First-principles data

Q: What does r²SCAN give for α-AlF3?
A: The density is 3.25 g/cm³, the energy above competing phases is -3834 meV/atom and the cohesive energy is 5.43 eV/atom.
In the lab, it shows a density of 3.1 g/cm³ (trigonal) and a cohesive energy of 2067.5 kJ/mol (298.15 K, enthalpy of atomisation at 298 K).